[HSE06] monoclinic ZrO2 (space group P21/c), La on Zr's site next to N on O's site, charge +1, spin 1/2, on the O site with 3 Zr at a mean 2.09 Å, about C1 symmetry, nucleus: Zr with 7 O at 2.06 to 2.33 Å, 3.22 Å from the atom with the most spin (remark: the isotropic part is numerically unsure by about 3 MHz; the isotropic part lacks core polarization): ⁹¹Zr hyperfine interaction tensor eigenvalue closest to zero = -11.0 MHz, intermediate-magnitude principal value of the ⁹¹Zr hyperfine tensor = -11.1 MHz, largest-magnitude principal value of the ⁹¹Zr hyperfine tensor = -16.7 MHz
[HSE06] HfZrO4 (space group Pc), Si on Hf's site next to Si on Hf's site, polar orthorhombic phase, Hf and Zr in alternate (001) planes, charge +1, spin 1/2, about C1 symmetry, nucleus: Zr with 7 O at 2.09 to 2.29 Å, 3.7 Å from the atom with the most spin (remark: a lower, rearranged state exists; the isotropic part is numerically unsure by about 3 MHz; the isotropic part lacks core polarization): ⁹¹Zr hyperfine interaction tensor eigenvalue closest to zero = 1.85 MHz, intermediate-magnitude principal value of the ⁹¹Zr hyperfine tensor = 2.70 MHz, largest-magnitude principal value of the ⁹¹Zr hyperfine tensor = 2.93 MHz